DFT results

With r²SCAN, we obtain for a Ga atom (with a share of the trapped electrons; neighbours O at 1.86, 1.93 and 2.01 Å; nearest metal Ga at 2.59 Å; 2.78 Å from the defect) at interstitial H (charge -1; as a hydroxyl; nearest metals Ga at 2.5 Å, In at 2.7 Å, Ga at 2.8 Å, Ga at 3.0 Å and In at 3.1 Å) in amorphous indium-gallium oxide (1:2 In:Ga) (remark: such values missed their lab check; a learned potential made the glass; metals trap two of the electrons, and in HSE06 such forms are almost never as stable as charge +1; the sign means little, as η is near 1) a C_Q (e²qQ/h) of ⁷¹Ga of 24.6 MHz and an EFG asymmetry parameter η of 0.90.
With HSE06 on r2SCAN geometries, we obtain for a Ga atom (bonded to 4 O; 2.90 Å from the defect) at an O vacancy with one H 3.7 Å away (charge -1; as H on metal; the missing O was bonded to 2 Ga and 1 Zn; the metals nearest to the vacant site are Zn at 1.4 Å, In at 1.9 Å, Zn at 2.3 Å, Ga at 3.0 Å and Zn at 3.3 Å) in a-In–Ga–Zn–O with cation ratio In:Ga:Zn = 1:1:2 (remark: such values missed their lab check; a learned potential made the glass; metals trap two of the electrons, and in HSE06 such forms are almost never as stable as charge +1; the sign means little, as η is near 1) a C_Q (e²qQ/h) of ⁷¹Ga of 11.9 MHz.
Calculations on a Ga atom (bonded to 5 O; 2.31 Å from the defect) at interstitial H (charge +1; as a hydroxyl; nearest metals Ga at 2.3 Å, Ga at 2.6 Å, In at 2.6 Å, In at 3.0 Å and Ga at 3.0 Å) in amorphous In-Ga-Zn oxide (In:Ga:Zn = 2:3:1) with LAK on r2SCAN geometries (remark: such values missed their lab check; a learned potential made the glass) yield a C_Q (e²qQ/h) of ⁷¹Ga of 11.7 MHz.
With LAK on r2SCAN geometries, we obtain for a Ga atom (bonded to 4 O; 2.60 Å from the defect) at interstitial H (charge +1; as a hydroxyl; nearest metals Ga at 2.3 Å, In at 2.5 Å, In at 2.5 Å, Ga at 2.6 Å and Ga at 2.8 Å) in a-In–Ga–Zn–O with cation ratio In:Ga:Zn = 1:4:1 (remark: such values missed their lab check; a learned potential made the glass) a C_Q (e²qQ/h) of ⁷¹Ga of -8.4 MHz.
Calculations on a Ga atom (neighbours O at 1.79, 1.83 and 1.90 Å; H at 1.68 Å; nearest metal Ga at 2.89 Å; 1.68 Å from the defect) at an O vacancy holding one H (charge +1; as H on metal; the missing O was bonded to 2 In and 2 Ga; nearest metals Ga at 1.8 Å, Ga at 2.1 Å, In at 2.5 Å, In at 2.6 Å and In at 3.6 Å) in a-In–Ga–Zn–O with cation ratio In:Ga:Zn = 3:2:1 with HSE06 on r2SCAN geometries (remark: such values missed their lab check; a learned potential made the glass) yield a C_Q (e²qQ/h) of ⁷¹Ga of -26.8 MHz and an EFG asymmetry parameter η of 0.49.
Calculations on a Ga atom (bonded to 4 O and 1 H; to 4 O without the defect; 1.72 Å from the defect) at interstitial H (charge -1; as H on metal; nearest metals Ga at 1.6 Å, Ga at 1.7 Å, Ga at 2.7 Å, Ga at 3.1 Å and Ga at 3.1 Å) in amorphous indium-gallium oxide (1:5 In:Ga) with LAK on r2SCAN geometries (remark: such values missed their lab check; a learned potential made the glass; usually not the lowest form at this charge) yield a C_Q (e²qQ/h) of ⁷¹Ga of -5.7 MHz.
With HSE06 on r2SCAN geometries, we obtain for a Ga atom (with a share of the trapped electrons; neighbours O at 1.90, 1.90 and 2.00 Å; nearest metal Ga at 2.55 Å; 1.46 Å from the defect) at an O vacancy (charge 0; the missing O was bonded to 1 In and 2 Ga; nearest metals Ga at 1.5 Å, Ga at 1.7 Å, In at 2.3 Å, In at 3.5 Å and In at 3.6 Å) in amorphous In-Ga oxide (In:Ga = 1:1) (remark: such values missed their lab check; a learned potential made the glass; the sign means little, as η is near 1) a C_Q (e²qQ/h) of ⁷¹Ga of 26.2 MHz and an EFG asymmetry parameter η of 0.95.
With r²SCAN, we obtain for a Ga atom (bonded to 5 O; 3.45 Å from the defect) at an O vacancy with one H 3.7 Å away (charge +1; as H on metal; the missing O was bonded to 3 In and 2 Zn; the metals nearest to the vacant site are Zn at 2.2 Å, In at 2.2 Å, In at 2.3 Å, In at 2.5 Å and Zn at 2.5 Å) in a-In–Ga–Zn–O with cation ratio In:Ga:Zn = 2:1:3 (remark: such values missed their lab check; a learned potential made the glass) a C_Q (e²qQ/h) of ⁷¹Ga of -20.2 MHz and an EFG asymmetry parameter η of 0.68.
With r2SCAN with semicore states, we obtain for a Ga atom (bonded to 4 O at 1.82 to 1.93 Å) in amorphous gallium-zinc oxide (2:1 Ga:Zn) (non-defective cell, melt-quench realization 6) (remark: such values missed their lab check; a learned potential made the glass) a C_Q (e²qQ/h) of ⁷¹Ga of -22.7 MHz.
With HSE06 on r2SCAN geometries, we obtain for a Ga atom (bonded to 5 O; 2.52 Å from the defect) at interstitial H (charge -1; as H on metal; nearest metals Ga at 1.6 Å, Ga at 2.1 Å, Ga at 2.5 Å, Ga at 3.0 Å and Ga at 3.7 Å) in amorphous gallium-zinc oxide (5:1 Ga:Zn) (remark: such values missed their lab check; a learned potential made the glass; usually not the lowest form at this charge; includes a lasting rearrangement of the glass) a C_Q (e²qQ/h) of ⁷¹Ga of -12.8 MHz.
With HSE06 on r2SCAN geometries, we obtain for a Ga atom (bonded to 4 O; 3.27 Å from the defect) at interstitial H (charge -1; as a hydroxyl; nearest metals Ga at 2.5 Å, In at 2.7 Å, In at 3.0 Å, Ga at 3.1 Å and Zn at 3.1 Å) in amorphous In-Ga-Zn oxide (In:Ga:Zn = 1:2:1) (remark: such values missed their lab check; a learned potential made the glass; it may ionize in a larger cell; metals trap two of the electrons, and in HSE06 such forms are almost never as stable as charge +1; the sign means little, as η is near 1) a C_Q (e²qQ/h) of ⁷¹Ga of -11.1 MHz.
With r2SCAN with semicore states, we obtain for a Ga atom (bonded to 4 O at 1.83 to 1.89 Å) in amorphous gallium-zinc oxide (1:5 Ga:Zn) (non-defective cell, melt-quench realization 4) (remark: such values missed their lab check; a learned potential made the glass) a C_Q (e²qQ/h) of ⁷¹Ga of 16.6 MHz.
Calculations on a Ga atom (bonded to 4 O; 2.72 Å from the defect) at interstitial H (charge -1; as a hydroxyl; nearest metals Zn at 2.5 Å, Zn at 2.6 Å, Ga at 2.7 Å, Zn at 2.7 Å and Ga at 2.7 Å) in amorphous Ga-Zn oxide (Ga:Zn = 1:2) with HSE06 on r2SCAN geometries (remark: such values missed their lab check; a learned potential made the glass; metals trap two of the electrons, and in HSE06 such forms are almost never as stable as charge +1; includes a lasting rearrangement of the glass) yield a C_Q (e²qQ/h) of ⁷¹Ga of 19.5 MHz.
Calculations on a Ga atom (bonded to 5 O; 2.79 Å from the defect) at interstitial H (charge +1; as a hydroxyl; nearest metals Ga at 2.4 Å, Ga at 2.5 Å, Ga at 2.8 Å, Ga at 3.0 Å and Ga at 3.1 Å) in amorphous Ga2O3 with r²SCAN (remark: such values missed their lab check; a learned potential made the glass; includes a lasting rearrangement of the glass) yield a C_Q (e²qQ/h) of ⁷¹Ga of -16.3 MHz and an EFG asymmetry parameter η of 0.70.
With HSE06 on r2SCAN geometries, we obtain for a Ga atom (bonded to 4 O; to 5 O without the defect; 2.88 Å from the defect) at interstitial H (charge +1; as a hydroxyl; nearest metals Zn at 2.5 Å, In at 2.6 Å, Zn at 2.7 Å, Ga at 2.9 Å and Zn at 2.9 Å) in a-In–Ga–Zn–O with cation ratio In:Ga:Zn = 2:1:1 (remark: such values missed their lab check; a learned potential made the glass; includes a lasting rearrangement of the glass) a C_Q (e²qQ/h) of ⁷¹Ga of -31.6 MHz.
With LAK on r2SCAN geometries, we obtain for a Ga atom (bonded to 4 O at 1.81 to 1.90 Å) (the higher in coupling of 2 such) in amorphous gallium-zinc oxide (1:1 Ga:Zn) (non-defective cell, melt-quench realization 4) (remark: such values missed their lab check; a learned potential made the glass) a C_Q (e²qQ/h) of ⁷¹Ga of 19.0 MHz.